crystal  space group  case  measured  functional  remark  result
orthorhombic bismuth selenide  Pnma  (001) biaxial strain, ε = -1.5%  unstrained Bi2Se3 (R-3m): hole mass 0.12 m_e  r2SCAN  -  hole mass (harmonic mean over directions) 0.958 m_e; energy relative to the unstrained cell 2.250 meV/atom; mean in-plane stress, positive in tension -0.804 GPa
KPH  P1  +3% uniaxial strain along [100], other dimensions held  -  r2SCAN  doubtful: this method may have relaxed the cell to another structure than the given one  hole mass (harmonic mean over directions) 2.140 m_e; energy relative to the unstrained cell 1.267 meV/atom; uniaxial stress, positive in tension 0.631 GPa
wurtzite CdS  P63mc  +2% biaxial strain in the (10-10) plane  unstrained CdS (wurtzite, P63mc): hole mass 0.8 m_e  PBEsol  -  hole mass (harmonic mean over directions) 0.313 m_e; energy relative to the unstrained cell 4.558 meV/atom; mean in-plane stress, positive in tension 1.621 GPa
hexagonal diamond silicon  P6₃/mmc  under +0.75% shear between [112̄0] and [0001]  unstrained Si (Fd-3m): hole mass 0.56 m_e (single value)  vdW-DF3-opt1  -  hole mass (harmonic mean over directions) 0.263 m_e; energy relative to the unstrained cell 0.169 meV/atom; shear stress 0.357 GPa
trigonal PbSn₂Se₂Te  P3m1  -  -  r2SCAN  -  hole mass (harmonic mean over directions) 0.129 m_e
Ba2Cu4Sn2SeS5Te2  P1  -  -  HLE16  -  hole mass (harmonic mean over directions) 1.176 m_e
Rb2SnCl4I2  I4/mmm  -  -  OFR2  -  hole mass (harmonic mean over directions) 1.096 m_e; median energy of the optical transitions 7.626 eV
monoclinic Ca₂UP₂O₁₀  C2/m  -  -  LDA+U  doubtful  hole mass (harmonic mean over directions) 3.240 m_e
monoclinic InGa₅P₂As₄  Pm  (001) biaxial strain, ε = -1.2%  -  PBEsol  -  hole mass (harmonic mean over directions) 0.113 m_e; energy relative to the unstrained cell 3.314 meV/atom; mean in-plane stress, positive in tension -1.994 GPa
rhombohedral Ga₄AlP₅  R3m  (0001) biaxial strain, ε = +2.4%  -  LDA  -  hole mass (harmonic mean over directions) 0.207 m_e
triclinic Pb₅SiO₈  P1̄  -  -  LAK  doubtful  hole mass (harmonic mean over directions) 1.140 m_e
half-Heusler TiPtGe  F4̄3m  (110) biaxial strain, ε = +2.4%  -  r2SCAN  -  hole mass (harmonic mean over directions) 0.588 m_e; energy relative to the unstrained cell 16.92 meV/atom; mean in-plane stress, positive in tension 6.202 GPa
tetragonal Li₂MgSiS₄  I4̄  (001) biaxial strain, ε = +2%  -  HSE06  doubtful  hole mass (harmonic mean over directions) 1.209 m_e
BiGaCl6  R-3  -  -  r2SCAN  doubtful  hole mass (harmonic mean over directions) 1.537 m_e
orthorhombic Cs₄Pb₂Cl₄IBr₃  Amm2  -  -  PBEsol  -  hole mass (harmonic mean over directions) 0.357 m_e; median energy of the optical transitions 6.485 eV
rhombohedral ScSiO  R3̄m  at the lattice parameters of YSiO  -  MS1  -  hole mass (harmonic mean over directions) 0.781 m_e; median energy of the optical transitions 3.507 eV